formula	theory	V/N [Å3/atom]
half-Heusler BiRhZr	PET-OMat-S+D3(BJ) (machine-learned potential)	21.6